DFT results

We ran PBEsol on r2SCAN+rVV10 geometries on a shorted metal-insulator-metal capacitor with RhAl(110) electrodes and a wurtzite AlN(0001) dielectric (8 cation planes thick, CsCl-type RhAl strained to fit the film, abrupt single-domain model, polarized from bottom to top, with one N moved from the film's outermost layer into the electrode at the top interface, one per 83 Å², neutral cell) (remark: not checked against measurements; the electrode is strained by up to 6.4%) and found that its energy change on moving that nitrogen atom into the electrode is 4.04 eV.

We ran PBEsol with a finer k-mesh on r2SCAN+rVV10 geometries on a shorted capacitor of wurtzite Al0.67Sc0.33N (0001) between Ru-ended RuAl(001) electrodes (8 cation planes thick, ordered alloy with zigzag chains of the rarer cation, CsCl-type RuAl strained to fit the film, abrupt single-domain model, polarized from bottom to top, with one N moved from the film's outermost layer into the electrode at the bottom interface, one per 83 Å², neutral cell) (remark: not checked against measurements; the electrode is strained by up to 5.5%) and found that its energy change on moving that nitrogen atom into the electrode is 1.68 eV.